Relaxed structures from a DFT study of an O vacancy near the interface of amorphous SiO2 on β-Ga2O3(-201)

They can include metastable forms and reference structures, such as a clean host or a free molecule. Learned potentials proposed many of the starting structures, and made any amorphous part.

A reaction's end (Ga60HO155Si33, net moment 1 μB), relaxed in r2SCAN:
249
Lattice="10.5862 0 0 0.3246 10.5813 0 0 0 27.0751" pbc="T T T"
Ga 4.102 6.832 0.289
Ga 7.995 0.599 0.376
Ga 10.262 2.896 0.657
Ga 1.76 4.766 0.702
O 9.785 1.111 0.843
O 3.513 5.168 0.85
O 5.821 7.177 0.9
O 8.048 9.4 0.902
O 1.427 3.029 1.126
O 8.972 6.549 1.065
O 2.081 0.336 1.213
Ga 6.374 8.842 1.328
O 10.769 8.893 1.27
O 6.943 1.645 1.42
O 3.035 8.002 1.375
O 4.119 2.383 1.488
O 6.293 4.479 1.47
O 5.136 10.118 1.527
O 9.068 3.867 1.588
O 0.832 5.98 1.701
Ga 4.557 4.093 2.228
Ga 0.149 0.079 2.286
Ga 7.441 3.24 2.322
Ga 6.58 6.11 2.337
Ga 9.034 8.456 2.274
Ga 5.319 1.215 2.352
Ga 2.476 2.094 2.414
Ga 1.486 7.548 2.434
Ga 3.525 9.611 2.417
Ga 9.69 5.465 2.555
O 7.197 7.997 2.98
O 0.789 1.522 3.322
O 1.709 9.315 3.334
O 9.524 10.05 3.271
O 2.977 3.68 3.41
O 5.076 5.68 3.397
O 10.034 7.285 3.429
O 3.486 0.744 3.469
O 5.783 2.874 3.47
O 7.949 5.312 3.462
O 6.365 0.096 3.648
O 8.532 2.273 3.667
O 10.716 4.377 3.746
O 4.536 8.538 3.679
O 2.318 6.536 3.799
Ga 8.034 0.599 4.185
Ga 10.228 2.679 4.216
Ga 1.842 4.819 4.248
Ga 4.044 6.874 4.277
Ga 6.193 9.041 4.271
Ga 1.53 9.422 5.233
Ga 3.401 0.935 5.314
Ga 5.585 3.078 5.279
Ga 7.762 5.223 5.307
Ga 9.922 7.321 5.297
O 5.084 1.405 5.888
O 7.273 3.55 5.882
O 9.451 5.649 5.906
O 1.016 7.771 5.864
O 3.204 9.837 5.857
O 0.037 0.036 6.022
O 6.567 6.416 6.029
O 8.709 8.511 6.003
O 7.878 0.713 6.064
O 2.242 2.141 6.087
O 10.081 2.809 6.088
O 4.425 4.255 6.087
O 1.667 4.915 6.111
O 3.838 7.03 6.118
O 6.004 9.162 6.093
Ga 6.084 0.358 7.134
Ga 0.683 1.558 7.098
Ga 8.289 2.456 7.091
Ga 2.882 3.667 7.125
Ga 10.494 4.544 7.119
Ga 5.04 5.788 7.112
Ga 2.068 6.666 7.093
Ga 7.185 7.921 7.116
Ga 4.22 8.798 7.128
Ga 9.374 10.039 7.053
O 9.482 1.218 8.107
O 3.262 5.413 8.125
O 0.524 6.079 8.143
O 5.433 7.546 8.105
O 2.668 8.198 8.123
O 7.599 9.676 8.095
O 4.844 10.352 8.128
O 6.764 1.873 8.189
O 1.089 3.313 8.166
O 8.939 3.945 8.191
O 1.685 0.485 8.333
O 6.083 4.717 8.333
O 8.229 6.81 8.307
O 10.39 8.948 8.264
O 3.904 2.611 8.383
Ga 9.92 7.274 8.844
Ga 7.759 5.142 8.929
Ga 1.493 9.389 8.868
Ga 3.364 0.941 8.978
Ga 5.581 3.06 8.982
Ga 9.312 1.355 9.956
Ga 0.93 3.43 10.04
Ga 3.108 5.533 9.976
Ga 5.249 7.674 9.968
Ga 7.401 9.83 9.966
O 6.971 8.097 10.416
O 9.125 10.258 10.423
O 4.799 5.971 10.483
O 0.386 1.779 10.59
O 2.607 3.889 10.618
O 9.79 7.303 10.701
O 4.163 8.931 10.681
O 1.287 9.426 10.706
O 5.959 0.381 10.845
O 3.127 1.15 10.791
O 5.577 3.235 10.838
O 7.634 5.191 10.807
O 2.006 6.781 10.762
O 10.334 4.58 10.939
O 8.289 2.305 11.314
Ga 7.95 7.043 11.629
Ga 10.194 9.18 11.626
Ga 0.478 6.189 11.691
Ga 2.672 8.383 11.739
Ga 5.721 4.92 11.818
Ga 1.461 0.706 11.904
Ga 6.393 1.86 12.02
Ga 3.524 2.803 12.001
Ga 8.766 4.143 12.006
Ga 4.64 10.463 11.959
O 8.619 8.657 12.474
O 6.333 6.492 12.63
O 10.358 0.176 12.658
O 2.912 10.011 12.694
O 4.722 1.591 12.809
O 4.173 4.418 12.848
O 0.648 7.848 12.85
O 1.904 2.311 12.918
Ga 9.105 1.411 12.997
O 1.386 5.161 13.012
O 8.902 5.925 12.986
O 3.621 7.302 12.998
O 6.833 3.687 13.224
O 5.67 9.391 13.19
O 7.449 0.759 13.389
O 9.655 3.119 13.398
Ga 3.067 5.696 13.566
Ga 7.45 9.523 13.552
Ga 0.833 3.538 13.744
Ga 5.35 7.654 13.708
Si 8.338 6.559 14.456
Si 0.507 7.855 14.487
O 7.36 7.872 14.539
Si 6.73 3.908 14.887
O 0.789 9.366 14.962
O 1.656 6.856 15.059
O 9.738 7.162 15.074
O 7.605 5.282 15.196
O 4.847 7.225 15.398
O 9.281 0.547 15.528
O 0.836 4.157 15.468
O 7.431 2.594 15.589
O 3.237 5.164 15.552
Si 1.599 5.478 15.944
Si 0.496 10.533 16.04
O 1.22 1.202 16.175
Si 4.404 4.105 16.206
O 3.388 2.822 16.306
Si 8.069 1.316 16.354
Si 4.879 8.026 16.756
O 3.934 9.368 16.81
O 6.9 0.312 16.858
O 6.406 8.465 17.145
Si 2.221 2.07 17.163
O 1.059 5.92 17.373
O 0.502 9.721 17.429
O 8.909 1.763 17.649
O 4.697 4.607 17.751
O 4.28 7.139 17.992
Si 6.783 9.782 17.989
O 3.094 1.098 18.09
O 1.401 3.003 18.228
O 8.108 4.17 18.169
Si 3.845 10.151 18.238
Si 0.265 6.287 18.737
O 9.227 6.419 18.697
Si 8.491 2.752 18.834
Si 4.955 5.892 18.752
O 6.547 6.185 18.836
O 5.392 10.154 18.796
Si 1.018 9.283 18.901
O 8.023 9.525 19.011
Si 7.963 5.487 19.102
O 2.605 9.532 19.105
O 0.807 7.715 19.207
O 7.14 2.197 19.55
Si 0.719 3.462 19.645
H 4.34 2.963 19.745
O 0.646 5.08 19.731
O 9.803 2.857 19.767
O 10.575 10.112 19.853
O 4.347 5.813 20.258
Si 9.028 9.79 20.266
O 7.97 4.973 20.638
Si 6.98 1.556 21.041
O 1.495 3.014 20.972
O 8.125 0.438 21.117
O 5.519 0.894 21.265
O 9.124 8.542 21.298
O 3.345 10.269 21.721
Si 4.426 5.558 21.882
Si 7.349 4.348 22.007
O 7.378 2.73 22.073
O 5.781 4.711 22.129
Si 4.176 0.793 22.167
O 3.57 2.268 22.237
Si 2.362 3.314 22.301
O 3.062 4.771 22.291
O 0.902 8.78 22.532
Si 9.84 8.652 22.759
Si 2.184 9.768 22.809
O 4.531 6.845 22.876
O 8.305 4.91 23.172
O 1.208 0.575 23.284
O 9.297 10.004 23.491
O 9.325 7.348 23.573
O 4.617 0.455 23.684
O 1.452 3.094 23.655
O 3.079 9.172 24.013
Si 8.279 6.215 24.128
O 6.732 6.603 24.228
Si 0.94 1.722 24.368
Si 5.217 7.138 24.357
Si 4.423 9.86 24.644
O 9.952 1.591 24.738
O 5.53 8.713 24.664
Si 9.009 0.241 24.887
O 8.716 5.814 25.614
O 4.276 6.627 25.558
O 7.691 0.734 25.653
O 1.709 1.439 25.786
O 9.914 9.686 25.911
O 4.093 10.453 26.116
O 0.245 7.227 26.317
O 1.797 9.391 26.315
Si 2.271 0.175 26.655
O 10.707 4.633 26.719
Si 0.374 8.782 26.694
Si 9.79 6.044 26.776

A reaction's end (Ga60HO155Si33, net moment 1 μB), relaxed in r2SCAN:
249
Lattice="10.5862 0 0 0.3246 10.5813 0 0 0 27.0751" pbc="T T T"
Ga 4.102 6.83 0.277
Ga 7.991 0.595 0.367
Ga 10.256 2.891 0.643
Ga 1.76 4.759 0.686
O 9.782 1.105 0.829
O 3.514 5.162 0.824
O 5.821 7.172 0.886
O 8.045 9.394 0.881
O 1.423 3.023 1.11
O 8.976 6.549 1.055
O 2.079 0.332 1.205
Ga 6.372 8.838 1.316
O 10.77 8.887 1.256
O 6.938 1.641 1.405
O 3.034 7.995 1.362
O 4.113 2.379 1.472
O 6.291 4.476 1.458
O 5.132 10.111 1.516
O 9.066 3.863 1.578
O 0.831 5.97 1.689
Ga 4.553 4.088 2.211
Ga 0.144 0.074 2.276
Ga 5.313 1.21 2.338
Ga 7.437 3.236 2.309
Ga 6.575 6.106 2.327
Ga 9.031 8.447 2.256
Ga 2.471 2.091 2.4
Ga 1.483 7.542 2.42
Ga 3.522 9.605 2.407
Ga 9.687 5.459 2.545
O 7.194 7.991 2.965
O 0.783 1.521 3.309
O 1.705 9.31 3.318
O 9.517 10.043 3.255
O 2.972 3.679 3.393
O 5.07 5.676 3.385
O 10.034 7.279 3.416
O 3.48 0.741 3.454
O 5.776 2.869 3.456
O 7.945 5.306 3.454
O 6.354 0.095 3.638
O 8.521 2.27 3.661
O 10.705 4.377 3.746
O 4.529 8.537 3.674
O 2.31 6.536 3.793
Ga 8.027 0.591 4.171
Ga 10.219 2.674 4.204
Ga 1.837 4.815 4.235
Ga 4.038 6.871 4.264
Ga 6.191 9.035 4.26
Ga 1.52 9.416 5.214
Ga 3.389 0.931 5.298
Ga 5.576 3.067 5.263
Ga 7.756 5.212 5.296
Ga 9.917 7.313 5.281
O 5.068 1.4 5.886
O 7.257 3.546 5.887
O 9.436 5.651 5.919
O 1.006 7.769 5.866
O 3.191 9.835 5.852
O 0.027 0.03 6.005
O 6.564 6.403 6.036
O 8.704 8.495 6.007
O 7.861 0.697 6.054
O 2.227 2.136 6.074
O 10.062 2.809 6.08
O 4.42 4.245 6.082
O 1.661 4.912 6.101
O 3.834 7.026 6.11
O 5.995 9.154 6.088
Ga 9.368 10.033 7.034
Ga 6.074 0.338 7.118
Ga 0.669 1.551 7.078
Ga 8.281 2.445 7.078
Ga 2.868 3.659 7.104
Ga 10.483 4.534 7.11
Ga 5.034 5.777 7.096
Ga 2.064 6.662 7.076
Ga 7.179 7.911 7.106
Ga 4.208 8.795 7.112
O 9.471 1.202 8.09
O 3.261 5.409 8.116
O 0.527 6.063 8.147
O 5.426 7.541 8.103
O 2.664 8.19 8.126
O 7.582 9.648 8.104
O 4.832 10.341 8.13
O 6.761 1.847 8.182
O 1.072 3.307 8.157
O 8.925 3.935 8.209
O 1.664 0.487 8.332
O 10.374 8.95 8.268
O 3.879 2.612 8.38
O 6.055 4.722 8.362
O 8.199 6.818 8.359
Ga 9.919 7.265 8.807
Ga 1.482 9.387 8.849
Ga 5.571 3.035 8.938
Ga 7.741 5.131 8.941
Ga 3.345 0.939 8.958
Ga 9.27 1.373 9.934
Ga 5.22 7.684 9.939
Ga 0.877 3.435 10.024
Ga 3.083 5.522 9.951
Ga 7.383 9.81 9.961
O 9.095 10.273 10.443
O 4.761 5.998 10.523
O 6.916 8.09 10.524
O 0.341 1.789 10.61
O 2.557 3.897 10.625
O 9.807 7.306 10.687
O 4.142 8.926 10.69
O 1.266 9.438 10.699
O 5.931 0.353 10.843
O 3.096 1.152 10.783
O 5.566 3.194 10.807
O 2 6.783 10.754
O 7.56 5.234 10.866
O 10.28 4.592 10.964
O 8.247 2.311 11.35
Ga 8.077 7.066 11.558
Ga 10.187 9.217 11.632
Ga 5.659 4.849 11.73
Ga 0.496 6.179 11.676
Ga 2.626 8.399 11.711
Ga 1.431 0.713 11.903
Ga 4.606 10.476 11.922
Ga 6.372 1.819 12.003
Ga 3.475 2.781 11.991
Ga 8.724 4.138 12.041
O 8.626 8.659 12.487
O 10.342 0.182 12.685
O 2.893 10.013 12.69
O 4.701 1.59 12.797
O 4.142 4.39 12.823
O 6.112 6.409 12.823
O 1.877 2.303 12.939
O 0.632 7.847 12.856
Ga 9.079 1.417 12.996
O 1.353 5.157 13.028
O 8.798 5.977 13.023
O 3.518 7.317 13.02
O 5.65 9.419 13.189
O 6.807 3.737 13.271
O 7.426 0.75 13.409
O 9.623 3.128 13.435
Ga 3.047 5.661 13.545
H 6.495 5.931 13.572
Ga 7.44 9.512 13.56
Ga 0.807 3.529 13.766
Ga 5.132 7.803 13.775
Si 8.371 6.617 14.527
Si 0.54 7.871 14.494
O 7.354 7.886 14.565
Si 6.729 3.9 14.936
O 0.823 9.38 14.97
O 1.67 6.86 15.071
O 9.771 7.189 15.12
O 7.565 5.33 15.212
O 0.836 4.17 15.487
O 4.806 7.272 15.452
O 9.284 0.531 15.562
O 7.458 2.603 15.619
O 3.247 5.16 15.557
Si 1.61 5.485 15.958
Si 0.505 10.53 16.061
O 1.221 1.203 16.213
Si 4.397 4.097 16.235
O 3.381 2.818 16.33
Si 8.08 1.311 16.383
Si 4.86 8.057 16.822
O 6.892 0.328 16.884
O 3.923 9.399 16.862
Si 2.213 2.081 17.199
O 6.393 8.484 17.184
O 1.076 5.936 17.389
O 0.514 9.701 17.44
O 8.916 1.759 17.679
O 4.68 4.604 17.778
O 4.269 7.145 18.035
Si 6.779 9.805 18.022
O 3.088 1.131 18.15
O 1.387 3.026 18.245
O 8.119 4.176 18.172
Si 3.839 10.184 18.292
Si 0.265 6.301 18.746
O 9.225 6.432 18.687
Si 4.953 5.888 18.773
O 6.545 6.185 18.824
O 5.392 10.178 18.834
Si 8.491 2.761 18.852
Si 1.018 9.289 18.923
O 8.024 9.539 19.028
Si 7.965 5.496 19.102
O 2.601 9.548 19.143
O 0.805 7.723 19.232
O 7.134 2.217 19.563
Si 0.71 3.48 19.666
O 0.63 5.096 19.745
O 9.797 2.87 19.792
O 10.576 10.132 19.858
O 4.357 5.789 20.276
Si 9.033 9.806 20.28
O 7.962 4.988 20.639
O 1.493 3.041 20.987
O 8.136 0.458 21.124
Si 6.988 1.572 21.056
O 5.532 0.908 21.277
O 9.134 8.551 21.3
O 3.361 10.288 21.717
Si 4.435 5.564 21.904
Si 7.358 4.363 22.017
O 7.394 2.745 22.083
Si 4.183 0.818 22.17
O 3.585 2.297 22.198
O 5.788 4.715 22.154
Si 2.371 3.332 22.312
O 3.066 4.79 22.317
O 0.919 8.792 22.518
Si 9.859 8.662 22.758
Si 2.198 9.783 22.803
O 4.547 6.868 22.867
O 8.325 4.928 23.168
O 1.217 0.591 23.269
O 9.313 10.015 23.48
O 9.353 7.356 23.572
O 4.604 0.497 23.694
O 1.47 3.1 23.667
O 3.091 9.188 24.006
Si 8.297 6.233 24.125
O 6.752 6.633 24.204
Si 5.238 7.165 24.348
Si 0.95 1.724 24.368
O 5.548 8.742 24.637
Si 4.431 9.88 24.642
O 9.961 1.596 24.734
Si 9.019 0.246 24.882
O 4.297 6.65 25.543
O 7.697 0.734 25.64
O 8.716 5.825 25.611
O 1.72 1.433 25.778
O 9.924 9.683 25.895
O 4.101 10.451 26.119
O 0.253 7.224 26.304
O 1.804 9.386 26.303
Si 2.276 0.169 26.652
O 10.707 4.63 26.702
Si 0.381 8.778 26.683
Si 9.797 6.044 26.77

A reaction's end (Ga60HO155Si33, net moment 1 μB), relaxed in r2SCAN:
249
Lattice="10.5862 0 0 0.3246 10.5813 0 0 0 27.0751" pbc="T T T"
Ga 4.125 6.876 0.323
Ga 8.033 0.593 0.407
Ga 10.306 2.878 0.64
Ga 1.791 4.774 0.662
O 9.823 1.097 0.85
O 3.551 5.177 0.798
O 5.867 7.182 0.893
O 8.095 9.386 0.896
O 1.476 3.031 1.088
O 8.976 6.51 1.053
O 2.106 0.299 1.239
Ga 6.417 8.845 1.33
O 10.778 8.869 1.263
O 6.982 1.647 1.427
O 6.343 4.474 1.441
O 3.08 8.004 1.426
O 4.161 2.383 1.465
O 5.173 10.118 1.514
O 9.118 3.849 1.576
O 0.875 5.986 1.67
Ga 4.602 4.099 2.191
Ga 0.204 0.071 2.286
Ga 5.356 1.218 2.345
Ga 7.486 3.245 2.315
Ga 6.643 6.104 2.303
Ga 9.076 8.461 2.283
Ga 2.521 2.104 2.393
Ga 1.511 7.545 2.442
Ga 3.574 9.612 2.437
Ga 9.743 5.455 2.527
O 7.253 7.993 2.976
O 0.844 1.532 3.299
O 1.749 9.316 3.336
O 9.574 10.054 3.265
O 3.03 3.688 3.377
O 8.002 5.303 3.438
O 5.126 5.685 3.356
O 10.098 7.282 3.409
O 3.544 0.754 3.456
O 5.83 2.881 3.452
O 6.417 0.093 3.629
O 8.584 2.279 3.655
O 0.189 4.381 3.721
O 4.598 8.542 3.681
O 2.369 6.534 3.789
Ga 8.082 0.607 4.166
Ga 10.283 2.684 4.191
Ga 1.9 4.816 4.231
Ga 4.1 6.87 4.252
Ga 6.259 9.037 4.263
Ga 1.611 9.424 5.229
Ga 3.485 0.942 5.303
Ga 5.659 3.088 5.26
Ga 7.839 5.232 5.283
Ga 10.005 7.323 5.28
O 3.289 9.844 5.841
O 5.168 1.412 5.868
O 7.35 3.559 5.855
O 9.53 5.651 5.879
O 1.097 7.772 5.852
O 0.125 0.05 5.99
O 7.957 0.723 6.04
O 6.65 6.432 6.001
O 8.794 8.524 5.969
O 2.329 2.155 6.059
O 10.167 2.818 6.06
O 4.503 4.268 6.062
O 1.749 4.917 6.091
O 3.919 7.034 6.095
O 6.086 9.173 6.082
Ga 9.466 10.047 7.015
Ga 6.171 0.371 7.118
Ga 0.779 1.566 7.063
Ga 8.376 2.466 7.054
Ga 2.968 3.675 7.108
Ga 10.585 4.549 7.093
Ga 5.123 5.802 7.086
Ga 2.159 6.671 7.076
Ga 7.275 7.935 7.089
Ga 4.31 8.809 7.112
O 9.586 1.223 8.052
O 1.188 3.319 8.144
O 9.031 3.951 8.148
O 3.353 5.42 8.11
O 0.614 6.084 8.112
O 5.527 7.556 8.084
O 2.764 8.205 8.098
O 7.699 9.689 8.064
O 4.934 10.362 8.111
O 6.856 1.886 8.158
O 10.496 8.967 8.227
O 1.786 0.5 8.305
O 6.175 4.732 8.291
O 8.334 6.835 8.266
O 3.997 2.617 8.36
Ga 10.027 7.293 8.807
Ga 1.599 9.403 8.843
Ga 5.674 3.078 8.944
Ga 7.857 5.163 8.864
Ga 3.46 0.952 8.973
Ga 9.457 1.346 9.884
Ga 5.359 7.69 9.947
Ga 7.52 9.841 9.931
Ga 1.065 3.434 10.019
Ga 3.215 5.548 9.965
O 7.084 8.114 10.389
O 9.248 10.26 10.385
O 4.912 5.984 10.456
O 0.512 1.784 10.57
O 2.741 3.894 10.61
O 7.763 5.229 10.729
O 2.112 6.807 10.717
O 9.925 7.336 10.659
O 4.278 8.942 10.67
O 1.418 9.453 10.676
O 6.053 0.381 10.788
O 3.238 1.162 10.787
O 5.687 3.257 10.8
O 10.474 4.597 10.897
O 8.409 2.294 11.172
Ga 8.089 7.055 11.566
Ga 10.323 9.19 11.581
Ga 0.599 6.206 11.673
Ga 2.788 8.382 11.73
Ga 5.835 4.938 11.777
Ga 1.59 0.715 11.897
Ga 6.515 1.856 11.926
Ga 8.87 4.146 11.904
Ga 4.761 10.463 11.949
Ga 3.646 2.828 12.018
O 8.756 8.661 12.45
O 10.482 0.175 12.63
O 6.494 6.476 12.599
O 3.038 10.016 12.689
Ga 9.213 1.419 12.825
O 4.866 1.606 12.775
O 0.829 7.907 12.807
O 2.026 2.333 12.934
O 4.333 4.429 12.882
O 9.112 5.98 12.884
O 7.162 3.697 13.028
O 1.573 5.191 12.963
O 3.769 7.285 12.957
O 5.798 9.381 13.184
O 7.577 0.759 13.274
O 9.773 3.102 13.264
Ga 7.582 9.526 13.521
Ga 3.226 5.709 13.641
Ga 0.907 3.596 13.658
Ga 5.502 7.627 13.69
Si 8.549 6.592 14.364
Si 0.673 7.932 14.437
O 7.479 7.838 14.504
Si 7.13 3.9 14.697
O 1.782 6.906 15.044
O 9.891 7.265 14.996
O 0.886 9.438 14.962
O 8.009 5.234 15.1
O 0.591 4.342 15.298
O 4.86 7.122 15.336
O 7.627 2.526 15.467
O 9.099 0.273 15.691
O 3.092 5.065 15.694
Si 1.455 5.53 15.899
H 4.692 3.076 16.057
Si 10.898 10.318 16.184
Si 7.986 1.25 16.398
O 0.876 1.035 16.598
Si 3.743 3.942 16.747
Si 4.81 7.957 16.682
O 3.846 9.291 16.713
O 6.711 0.368 16.892
O 2.327 3.25 17.098
O 6.325 8.446 17.062
O 0.859 6.01 17.299
O 10.849 9.278 17.416
O 8.733 1.761 17.738
Si 1.775 1.862 17.675
O 4.161 7.124 17.937
O 3.124 1.044 17.97
Si 6.647 9.748 17.955
O 4.397 4.573 18.087
Si 3.731 10.056 18.149
O 7.857 4.172 18.198
Si 10.699 6.187 18.722
O 9.077 6.38 18.734
O 5.246 10.012 18.782
Si 8.175 2.746 18.876
Si 4.772 5.961 18.864
O 6.369 6.227 18.866
Si 0.856 9.087 18.915
O 1.007 2.23 19.036
O 2.424 9.504 18.973
O 7.886 9.482 18.973
Si 7.773 5.5 19.13
O 0.727 7.537 19.367
O 6.797 2.184 19.521
O 0.476 4.844 19.525
O 10.428 10.008 19.806
O 9.321 2.888 20.004
Si 0.29 3.312 20
Si 8.866 9.772 20.239
O 4.181 5.991 20.371
O 7.747 5.027 20.677
O 7.938 0.45 21.035
Si 6.756 1.544 21.022
O 5.307 0.876 21.276
O 8.944 8.562 21.317
O 0.864 3.282 21.489
O 3.14 10.27 21.659
O 3.235 2.322 21.895
O 7.164 2.724 22.047
Si 7.155 4.347 22.029
Si 4.27 5.618 21.962
Si 3.901 0.872 22.073
O 5.588 4.712 22.18
Si 2.159 3.396 22.44
O 2.91 4.825 22.38
O 0.75 8.805 22.521
Si 9.693 8.667 22.76
Si 2.023 9.795 22.796
O 4.428 6.903 22.928
O 8.114 4.903 23.195
O 1.079 0.622 23.278
O 9.175 10.027 23.497
O 4.24 0.686 23.65
O 9.225 7.339 23.565
O 1.567 3.075 23.933
O 2.94 9.225 23.995
Si 8.18 6.217 24.141
O 6.666 6.707 24.293
Si 5.167 7.29 24.345
O 5.471 8.897 24.405
Si 0.891 1.695 24.456
Si 4.292 9.963 24.559
O 9.884 1.628 24.768
Si 8.973 0.25 24.898
O 8.671 5.768 25.599
O 4.25 6.879 25.591
O 7.664 0.693 25.698
O 1.604 1.305 25.862
O 9.998 9.716 25.866
O 4.078 10.431 26.096
O 10.767 7.211 26.274
O 1.849 9.262 26.383
Si 2.267 0.08 26.692
O 10.715 4.624 26.694
Si 9.761 6.01 26.746
Si 0.373 8.747 26.686
